Computed values

CoIr₂V (P4/mmm), niobium replacing vanadium, 1/8 substitution by r²SCAN+SOC => electronic density of states near the Fermi level (within about 0.4 eV) 0.617 states/eV per atom
(110) GaPdNb surface (I4mm), slab thickness = 12.3 Å by TM (remark: doubtful: it includes the strain energy of another functional's geometry) => surface energy 2.18 J/m2
Ag₅Sr (F4̄3m), yttrium replacing strontium, 1/4 substitution by LAK (remark: doubtful: it includes the strain energy of another functional's geometry) => substitution energy E_sub 0.40 eV
Cd3HgS3Se (Cm), (010) surface, 6.3 Å film by r²SCAN+D4 => E_vac − E_CBM 4.06 eV
Y2Ta2C3 (C2/m) by DFT (PBEsol) => ΔEf -0.55 eV atom⁻¹
NbSe₂I₂ (C2/m), two-dimensional crystal, N = 2 layers by DFT-LDA => ionization potential 5.32 eV
RbSc5Te8 (C2/m), neutral Te vacancy (site 1 of 4), 28-atom cell by vdW-DF (remark: doubtful: the moment doesn't fit the electron count, so bands are partly filled on this k-mesh) => M_tot per cell 1.315 Bohr magnetons, largest local magnetic moment (spin contribution) 0.364 Bohr magnetons
lithium hexahydridoplatinate(IV) (Li₂PtH₆) (Fm3̄m), iron replacing platinum, 1/8 substitution by DFT (PBEsol) => substitution energy E_sub 3.49 eV
Mn₂Ge (I4/mmm) by r2SCAN meta-GGA => length of lattice vector a 3.748 Å, c-axis lattice parameter 13.07 Å, ρ_calc 6.604 g/cm3, mean distance to the closest neighbouring atom 2.561 Å, shortest interatomic distance 2.556 Å
hexagonal Ga2S3 (P61), Na substituting for Ga (site 2 of 2), 1 in 12 by B3LYP => calculated widest gap in the density of states around EF 2.795 eV, calculated HOMO-LUMO gap 2.795 eV [experiment: undoped Ga2S3 (Cc): band gap 3.2 eV]
(101̄0) YMg₅ surface (R32), slab thickness = 9.6 Å by HSE06 hybrid DFT => calculated electronic band gap 0.00 eV
(100) AlAg₂Sc₂ surface (Cmmm), slab thickness = 8.8 Å by r2SCAN meta-GGA => work function Φ 3.91 eV
GaNi₂Y (P6₃/mmc) by MACE-MPA-0 (machine-learned potential) => bulk modulus B0 86 GPa
beta-MnNi, aluminum replacing manganese, 1/16 substitution by PBEsol+DMFT => maximum long-time d-shell magnetic moment in the paramagnetic phase 3.640 Bohr magnetons, highest instantaneous on-site magnetic moment of the d electrons 3.773 Bohr magnetons
TaMgN₂ (I4₁/amd) by MACE-MPA-0 (machine-learned potential) => average volume per atom 10.3 Å³/atom
Al₂Cu₂NiRhHf₂ (P4̄m2), neutral hafnium-on-nickel antisite, 32 atoms per supercell, pure elements as reference by r2SCAN meta-GGA => formation enthalpy 3.56 eV